First-principles data

When Ca4Al6O12Te [I-43m] is calculated with hybrid DFT (HSE06), the four-phonon scattering rate normalized to the total rate for heat-carrying phonons at 300 K (BTE at the HSE06 level) is 24.0 %.
We ran hybrid DFT (HSE06) on A-site-ordered perovskite SrCu3Sn4O12 and found that its four-phonon scattering rate normalized to the total rate for heat-carrying phonons at 300 K (BTE at the HSE06 level) is 5.3 %.
When Cs3Mn3V4O16 [P-1] (temperature: 300) is calculated with hybrid DFT (HSE06), the four-phonon scattering rate normalized to the total rate for heat-carrying phonons at 300 K (BTE at the HSE06 level) is 24.5 % and the phonon MFP at 50% of cumulative κL at 300 K from the HSE06 Boltzmann transport equation is 2.0 nm.
When GdRhTe [F-43m] (temperature: 300) is calculated with hybrid DFT (HSE06), the four-phonon scattering rate normalized to the total rate for heat-carrying phonons at 300 K (BTE at the HSE06 level) is 13.6 % and the phonon MFP at 50% of cumulative κL at 300 K from the HSE06 Boltzmann transport equation is 24.6 nm.
We ran hybrid DFT (HSE06) on ZnMnSi2O6 [P21/c] (temperature: 300) and found that its four-phonon scattering rate normalized to the total rate for heat-carrying phonons at 300 K (BTE at the HSE06 level) is 10.1 % and its phonon MFP at 50% of cumulative κL at 300 K from the HSE06 Boltzmann transport equation is 7.2 nm.
We ran hybrid DFT (HSE06) on FeO [C2/c] (temperature: 300) and found that its four-phonon scattering rate normalized to the total rate for heat-carrying phonons at 300 K (BTE at the HSE06 level) is 8.1 % and its phonon MFP at 50% of cumulative κL at 300 K from the HSE06 Boltzmann transport equation is 15.6 nm.
When Ca2LaRuO6 [P21] (temperature: 300) is calculated with hybrid DFT (HSE06), the four-phonon scattering rate normalized to the total rate for heat-carrying phonons at 300 K (BTE at the HSE06 level) is 15.2 % and the phonon MFP at 50% of cumulative κL at 300 K from the HSE06 Boltzmann transport equation is 27.6 nm.
When LaBiMn4O12 [P-31m] (temperature: 300) is calculated with hybrid DFT (HSE06), the four-phonon scattering rate normalized to the total rate for heat-carrying phonons at 300 K (BTE at the HSE06 level) is 3.8 % and the phonon MFP at 50% of cumulative κL at 300 K from the HSE06 Boltzmann transport equation is 44.9 nm.
We ran HSE06+D3 on ZrSnTe4 [Cmc21] (temperature: 300) and found that its four-phonon scattering rate normalized to the total rate for heat-carrying phonons at 300 K (BTE at the HSE06 level) is 4.6 % and its phonon MFP at 50% of cumulative κL at 300 K from the HSE06 Boltzmann transport equation is 44.4 nm.
We ran hybrid DFT (HSE06) on BeHgSn2As4 [I-42m] (temperature: 300) and found that its four-phonon scattering rate normalized to the total rate for heat-carrying phonons at 300 K (BTE at the HSE06 level) is 15.1 % and its phonon MFP at 50% of cumulative κL at 300 K from the HSE06 Boltzmann transport equation is 97.4 nm.
When TlSc3N2 [P63/mmc] (temperature: 300) is calculated with hybrid DFT (HSE06), the four-phonon scattering rate normalized to the total rate for heat-carrying phonons at 300 K (BTE at the HSE06 level) is 7.6 % and the phonon MFP at 50% of cumulative κL at 300 K from the HSE06 Boltzmann transport equation is 38.4 nm.
When Hg2ZnSe3 [Imm2] (temperature: 300) is calculated with hybrid DFT (HSE06), the four-phonon scattering rate normalized to the total rate for heat-carrying phonons at 300 K (BTE at the HSE06 level) is 32.0 % and the phonon MFP at 50% of cumulative κL at 300 K from the HSE06 Boltzmann transport equation is 59.2 nm.
When MnWO4 [P2/c] (temperature: 300) is calculated with hybrid DFT (HSE06), the four-phonon scattering rate normalized to the total rate for heat-carrying phonons at 300 K (BTE at the HSE06 level) is 6.5 % and the phonon MFP at 50% of cumulative κL at 300 K from the HSE06 Boltzmann transport equation is 13.0 nm.
We ran hybrid DFT (HSE06) on HoCrO3 [Pnma] (temperature: 300) and found that its four-phonon scattering rate normalized to the total rate for heat-carrying phonons at 300 K (BTE at the HSE06 level) is 8.6 % and its phonon MFP at 50% of cumulative κL at 300 K from the HSE06 Boltzmann transport equation is 91.9 nm.
We ran hybrid DFT (HSE06) on RuIr2Te6 [C2/m] (temperature: 300) and found that its four-phonon scattering rate normalized to the total rate for heat-carrying phonons at 300 K (BTE at the HSE06 level) is 4.2 % and its phonon MFP at 50% of cumulative κL at 300 K from the HSE06 Boltzmann transport equation is 75.4 nm.
We ran hybrid DFT (HSE06) on Cr5(PO4)4 [P-1] (temperature: 300) and found that its four-phonon scattering rate normalized to the total rate for heat-carrying phonons at 300 K (BTE at the HSE06 level) is 15.9 % and its phonon MFP at 50% of cumulative κL at 300 K from the HSE06 Boltzmann transport equation is 34.2 nm.